Formula, Symmetry, Method, "RMS Fermi velocity v_F,rms [10⁵ m/s]", Plasma frequency along the a axis [eV], b-axis plasma frequency [eV], Unscreened plasma frequency along c [eV]
orthorhombic V2B3, "Cmcm, orthorhombic", r²SCAN, 4.08, 4.52, 4.03, 5.07